Simulation summary

| Compound | Space group | System | Method | Remark | Result |
|---|---|---|---|---|---|
| face-centered cubic Ir | - | orientation-averaged, single crystal, diffuse surface scattering (p = 0) | RPBE + a Boltzmann size-effect model | - | electrical resistivity as a 5 nm thin film at 295 K 8.65 micro-ohm cm; electrical resistivity as a 10 nm thin film at 295 K 6.82 micro-ohm cm; electrical resistivity as a 20 nm thin film at 295 K 5.88 micro-ohm cm; electrical resistivity as a 50 nm thin film at 295 K 5.33 micro-ohm cm |
| gaseous SnMe3(NH2) | - | name: amidotrimethyltin | CCSD(T)//ωB97X-D3(BJ) | not checked against measurements; the ion is at best metastable | adiabatic EA -0.54 eV; negative-ion vertical detachment energy 0.64 eV |
| beta-Ga2O3 | C2/m | Fe migration by the interstitial mechanism, path: the lowest for long-range travel along one line, charge +3 | HSE06 hybrid DFT | not checked against measurements | migration barrier 0.66 eV |
| CoCp2 adsorbed on hydroxylated monoclinic HfO2(-111), with 2.3 terminal OH and 2.3 bridging OH per nm² | - | molecularly adsorbed at 0.76 per nm² | ωB97M-V//r²SCAN+rVV10 | not checked against measurements | binding energy to the surface (negative if bound) -0.96 eV |
| an isolated pair of neutral Pd and La atoms | - | lowest electronic state found, relative to the separate atoms | scalar-relativistic ωB97M-V | not checked against measurements | interaction energy ΔE_int at 0.8 Å 689.3 eV; interaction energy ΔE_int at 0.9 Å 428.1 eV; interaction energy ΔE_int at 1 Å 262.7 eV; interaction energy ΔE_int at 1.1 Å 160.7 eV; interaction energy ΔE_int at 1.2 Å 98.53 eV; interaction energy ΔE_int at 1.3 Å 60.44 eV |
| bare TiN(100) | - | C atom (bonded to H, 2 C and Ru; one of 5 alike) of intact adsorbed (benzene)(1,3-cyclohexadiene)ruthenium, coverage 0.86 per nm² | PBEsol ΔSCF on r²SCAN+rVV10 geometries | its lab check passed, but had no case like this; partly dissociated, with a bond stretched by over 18% | C 1s binding energy (referenced to the Fermi level, calibrated to one measured line) 284.58 eV |
| Mo(PF3)6* → Mo(PF3)5* + PF3* on the Si-terminated (10-11) surface of hexagonal MoSi2 | - | - | rev-vdW-DF2 | - | length of the breaking Mo-P bond in the transition state 3.77 angstrom; abs(ν_imag) at the TS, rigid slab 37 1/cm; q_Bader(ads) at the TS -0.20 e; ZPVE correction to the forward barrier height -0.05 eV |
| gas-phase reaction PdCl2(PMe3)2 → PdCl(PMe3)2 + Cl | - | - | a collision-limit estimate on r²SCAN-D4//PBE0-D3(BJ) | not checked against measurements | log₁₀ of the upper-bound high-pressure-limit rate coefficient in s⁻¹ at 200 °C -22.8; log₁₀ of the upper-bound high-pressure-limit rate coefficient in s⁻¹ at 300 °C -15.7; log₁₀ of the upper-bound high-pressure-limit rate coefficient in s⁻¹ at 400 °C -10.8 |